First-principles data

[r²SCAN on r²SCAN+rVV10 geometries] TiN(111) with a full NH adlayer extending the nitrogen sublattice, C atom (in C2H5Zn; bonded to 3 H and C) of the adsorbed product of the step N-H* + ZnEt2 → N-ZnEt* + C2H6, coverage 1.08 per nm² (remark: an idealized termination; the product may have lower forms): net Bader charge of the carbon atom in the ground state = 0.03 e
[HSE06 on r²SCAN geometries] amorphous InGaZnO4, O atom (bonded to 2 Ga and 1 Zn; 3.15 Å from the defect) at interstitial H (charge +1; as a hydroxyl; nearest metals Ga at 2.3 Å, In at 2.5 Å, Zn at 2.5 Å, In at 2.8 Å and In at 3.4 Å) (remark: such values missed their lab check; a learned potential made the glass; includes a lasting rearrangement of the glass): electric quadrupole coupling constant C_Q of the O-17 nucleus = 6.19 MHz
[r²SCAN on HSE06 geometries] orthorhombic hafnium oxide (HfO2) (space group Pca21, orthorhombic), (Si_{Hf}–Va_{O}) defect complex, charge +1, spin 1/2, on the O site with 4 Hf at a mean 2.18 Å, about C1 symmetry, nucleus: Hf with 6 O at 2.02 to 2.26 Å, with the most spin (remark: hardly checked against measurements for such a metal; the electron may be partly the host's own; the orbital term is left out, and may be large; the isotropic part lacks core polarization): isotropic hyperfine coupling constant of ¹⁷⁷Hf = 154 MHz, dipolar ¹⁷⁷Hf hyperfine coupling constant T (A∥ = a_iso + 2T) = 11.0 MHz
[DFT-r2SCAN] amorphous multicomponent oxide with In, Ga and Zn cations in a mole ratio of 3:2:1, O atom (neighbours In at 2.18 Å (which has 5 O), In at 2.26 Å (6 O), In at 2.28 Å (6 O), In at 2.32 Å (5 O); 2.53 Å from the defect) at an O vacancy (charge +2; the missing O was bonded to 4 In; nearest metals In at 2.3 Å, In at 2.4 Å, In at 2.6 Å, In at 2.7 Å and Ga at 3.3 Å) (remark: such values missed their lab check; a learned potential made the glass; the structure isn't a minimum in HSE06): electric quadrupole coupling constant C_Q of the O-17 nucleus = 4.61 MHz, electric field gradient asymmetry parameter = 0.21
[r²SCAN+rVV10] hydroxylated monoclinic ZrO2(001) slab carrying 7.5 bridging OH groups per square nanometer, gain peak (mostly the O-H stretch of hydrogen-bonded OH bonded to two Zr) in the infrared difference spectrum (after less before, reacting groups only, field normal to the surface, 20 cm-1 line width) of the step O-H* + HfCl4 → O-HfCl3* + HCl, 1.1 nm² cell (remark: not checked against measurements; the product may have lower forms): IR intensity increase ΔI per cell, as one line of the same peak height = 2.1 km/mol
[DFT-r2SCAN] amorphous gallium zinc oxide with an atomic Ga:Zn ratio of 5:1, Zn atom (bonded to 4 O; 3.36 Å from the defect) at interstitial H (charge +1; as a hydroxyl; nearest metals Ga at 2.4 Å, Ga at 2.4 Å, Ga at 2.8 Å, Ga at 3.0 Å and Ga at 3.1 Å) (remark: such values missed their lab check; a learned potential made the glass): ⁶⁷Zn C_Q = -16.5 MHz, electric field gradient asymmetry parameter = 0.74
[r²SCAN on HSE06 geometries] β-Ga2O3 (space group C2/m), S on O's site, charge +3, spin 1/2, on the O site with 3 Ga at a mean 1.91 Å, about C1 symmetry, nucleus: Ga with 5 O at 1.88 to 2.03 Å, 2.92 Å from the atom with the most spin (remark: this charge is never the stable one): CQ(⁶⁹Ga) = 21.0 MHz, N↑ − N↓ in the atom's Voronoi cell = 0.003 electrons
[r²SCAN+rVV10] Sb2Te3 (space group R-3m), tetradymite structure, in tension along [0001], other stresses relaxed: lateral strain ε_lat normal to the plane containing the load axis and [2-1-10] at 1% longitudinal tensile strain = -0.2 %, lateral strain ε_lat normal to the plane containing the load axis and [2-1-10] at 2.5% longitudinal tensile strain = -0.4 %, lateral strain ε_lat normal to the plane containing the load axis and [2-1-10] at 5% longitudinal tensile strain = -0.7 %, lateral strain ε_lat normal to the plane containing the load axis and [2-1-10] at 7.5% longitudinal tensile strain = -0.9 %, lateral strain ε_lat normal to the plane containing the load axis and [2-1-10] at 8.8% longitudinal tensile strain = -1.0 %, lateral strain ε_lat normal to the plane containing the load axis and [2-1-10] at 10% longitudinal tensile strain = -1.0 %